At the MS-B86bl level, CrPt₅ [P4/mmm] shows an electronic DOS in a window of about ±0.2 eV centered on the Fermi energy of 1.229 states/eV per atom, a spin polarization around the Fermi energy of 16.30 % and a largest atomic spin magnetic moment of 2.653 Bohr magnetons. At the vdW-DF-cx level, Al4NAs3 [Amm2] (+1% biaxial strain in the (010) plane) (remark: doubtful: the average over energy may be far from the value at the Fermi level itself, and can even change the other way) shows an electronic DOS in a window of about ±0.2 eV centered on the Fermi energy of 0.116 states/eV per atom. At the r²SCAN level, Sr₂MgAg [R3m] shows an electronic DOS in a window of about ±0.2 eV centered on the Fermi energy of 0.751 states/eV per atom, a ⟨vF⟩ of 5.063 10⁵ m/s, a directionally averaged bare plasma frequency of 4.309 eV, an in-plane Drude plasma frequency of 4.433 eV, a Drude plasma frequency for light polarized along c of 4.049 eV and a ρ0λ averaged over transport directions of 18.19 10⁻¹⁶ Ω m². According to LDA, silver gallium telluride [P3m1] has an electronic DOS in a window of about ±0.2 eV centered on the Fermi energy of 0.680 states/eV per atom. At the LDA level, In₅PAs₂Sb₂ [C2/m] shows an electronic DOS in a window of about ±0.2 eV centered on the Fermi energy of 0.532 states/eV per atom. At the TM level, Zr4AlN3 [Pm-3m] shows an electronic DOS in a window of about ±0.2 eV centered on the Fermi energy of 0.360 states/eV per atom. At the BLYP level, CoCu₂In₂ [P3m1] shows an electronic DOS in a window of about ±0.2 eV centered on the Fermi energy of 0.826 states/eV per atom and a spin polarization around the Fermi energy of -42.77 %. At the rVV10 level, NbZrS3Te [P3m1] shows an electronic DOS in a window of about ±0.2 eV centered on the Fermi energy of 0.575 states/eV per atom, a Voigt–Reuss–Hill shear modulus of 24.75 GPa, a VRH Young's modulus of 61.49 GPa, a C11 of 121.8 GPa, a C12 of 28.03 GPa and a C13 of 12.16 GPa. According to PBEsol, Mg₃Cu₂ZnSi₂ [P3m1] (using the Mg₃Ir₂ZnSi₂ cell parameters) has an electronic DOS in a window of about ±0.2 eV centered on the Fermi energy of 0.302 states/eV per atom. According to PBEsol, TaFeIr2 [I-4m2] (remark: not the ground state) has an electronic DOS in a window of about ±0.2 eV centered on the Fermi energy of 0.928 states/eV per atom, a ⟨vF⟩ of 3.123 10⁵ m/s, a spin polarization around the Fermi energy of -16.78 % and a largest atomic spin magnetic moment of 0.804 Bohr magnetons. At the r²SCAN level, TiPt₄Al [Cmmm] ((001) in-plane biaxial strain of +3%) shows an electronic DOS in a window of about ±0.2 eV centered on the Fermi energy of 0.396 states/eV per atom, an elastic strain energy of 13.87 meV per atom and a mean in-plane normal stress in the tension-positive convention of 4.670 GPa. At the LAK level, LaCoIrGe₂ [I-4m2] shows an electronic DOS in a window of about ±0.2 eV centered on the Fermi energy of 0.367 states/eV per atom. According to PBEsol, Sc₆In₂O [Fm-3m] has an electronic DOS in a window of about ±0.2 eV centered on the Fermi energy of 1.033 states/eV per atom, a Voigt–Reuss–Hill shear modulus of 46.41 GPa, a VRH Young's modulus of 117.3 GPa, a C11 of 127.2 GPa, a C12 of 60.54 GPa and a C44 of 57.92 GPa. According to PBEsol, Co₂PbGe₂ [P-3m1] has an electronic DOS in a window of about ±0.2 eV centered on the Fermi energy of 0.692 states/eV per atom, a Voigt–Reuss–Hill shear modulus of 21.37 GPa, a VRH Young's modulus of 60.59 GPa, a C11 of 138.8 GPa, a C12 of 110.8 GPa and a C13 of 82.58 GPa. According to MS-PBEl, Ca3AuN [Pm-3m] has an electronic DOS in a window of about ±0.2 eV centered on the Fermi energy of 0.535 states/eV per atom. At the PBEsol level, TiNb₃ [Immm] shows an electronic DOS in a window of about ±0.2 eV centered on the Fermi energy of 1.530 states/eV per atom and a ⟨vF⟩ of 3.589 10⁵ m/s. According to BEEF-vdW, CaGe2Al2 [P4/nmm] has an electronic DOS in a window of about ±0.2 eV centered on the Fermi energy of 0.337 states/eV per atom. According to rSCAN, Cr3Si [Pm-3n] (-3.6% biaxial strain in the (110) plane, other dimensions held) has an electronic DOS in a window of about ±0.2 eV centered on the Fermi energy of 0.596 states/eV per atom. According to PBEsol, V₃Mo₃Au₂ [R32] (remark: doubtful) has an electronic DOS in a window of about ±0.2 eV centered on the Fermi energy of 1.221 states/eV per atom. At the WC level, Hf2Ti2C [P-3m1] shows an electronic DOS in a window of about ±0.2 eV centered on the Fermi energy of 0.753 states/eV per atom. According to r2SCAN+D3(BJ), HfTi₂S₅Se [P3m1] has an electronic DOS in a window of about ±0.2 eV centered on the Fermi energy of 0.099 states/eV per atom. At the r²SCAN level, BaLaSn₂O₆ [Fm-3m] (using the BaLaAl₂O₆ cell parameters) (remark: doubtful: the average over energy may be far from the value at the Fermi level itself, and can even change the other way) shows an electronic DOS in a window of about ±0.2 eV centered on the Fermi energy of 0.507 states/eV per atom. At the TM level, Au₅Cd [P-62m] shows an electronic DOS in a window of about ±0.2 eV centered on the Fermi energy of 0.280 states/eV per atom. According to r²SCAN, V₂CGe [P6₃/mmc] (at a pressure of 3 GPa) has an electronic DOS in a window of about ±0.2 eV centered on the Fermi energy of 0.597 states/eV per atom.